Computed values

Formula, Symmetry, Case, Functional, Density of states within about 0.4 eV of the Fermi level [states/eV per atom]
Ti-Nb compound TiNb8, "I4/mmm, No. 139", -, r²SCAN+D3(BJ), 1.396
iron ruthenium silicide Fe4RuSi7, "Amm2, No. 38", distant pair, HSE06, 0.349
VIrRh2, P4/mmm, "neutral V vacancy, 32-atom cell", HSE06, 0.514
Ba-Ca-Zn compound BaCa4Zn, "P4/mmm, No. 123", -, WC, 1.191